[HSE06 on r²SCAN geometries] amorphous In-Ga-Zn oxide (In:Ga:Zn = 1:2:1), Ga atom (bonded to 3 O; to 4 O without the defect; 2.86 Å from the defect) at interstitial H (charge -1; as a hydroxyl; nearest metals Zn at 2.5 Å, Zn at 2.5 Å, Ga at 2.6 Å, Ga at 2.6 Å and Ga at 2.9 Å) (remark: such values missed their lab check; a learned potential made the glass; metals trap two of the electrons, and in HSE06 such forms are almost never as stable as charge +1; includes a lasting rearrangement of the glass; the sign means little, as η is near 1): ⁷¹Ga quadrupole coupling C_Q (eQV_zz/h) = -16.9 MHz
[LAK on r²SCAN geometries] amorphous Ga-Zn mixed oxide with a molar Ga-to-Zn ratio of 5:1, Ga atom (bonded to 5 O at 1.88 to 1.99 Å), defect-free, melt-quenched sample 6 (remark: such values missed their lab check; a learned potential made the glass): ⁷¹Ga quadrupole coupling C_Q (eQV_zz/h) = 14.8 MHz
[LAK on r²SCAN geometries] amorphous multicomponent oxide with In, Ga and Zn cations in a mole ratio of 3:2:1, Ga atom (bonded to 4 O; 3.55 Å from the defect) at an O vacancy holding two H (charge +2; as one H on metal and a hydroxyl; the missing O was bonded to 2 In and 2 Ga; nearest metals Ga at 1.7 Å, In at 2.3 Å, In at 2.4 Å, Ga at 2.6 Å and In at 3.5 Å) (remark: such values missed their lab check; a learned potential made the glass): ⁷¹Ga quadrupole coupling C_Q (eQV_zz/h) = -33.9 MHz
[r²SCAN with semicore states] amorphous In-Ga oxide (In:Ga = 1:5), Ga atom (bonded to 5 O at 1.90 to 1.98 Å), defect-free, quenched sample 6 (remark: such values missed their lab check; a learned potential made the glass): ⁷¹Ga quadrupole coupling C_Q (eQV_zz/h) = 14.1 MHz